Be3ZnS2Se2 (R3m), -3% biaxial strain in the (0001) plane
functional: PBEsol
static dielectric constant: 8.1

Al2TeSe4 (I4/m)
functional: r2SCAN
lowest optical phonon at the zone centre (negative if imaginary): 91.37 cm⁻¹
mean lattice thermal conductivity at 300 K: 4.454 W/(m K)
lattice thermal conductivity across the c axis at 300 K: 3.704 W/(m K)
lattice thermal conductivity along the c axis at 300 K: 5.954 W/(m K)
mean lattice thermal conductivity at 300 K with a single isotope of each element: 4.556 W/(m K)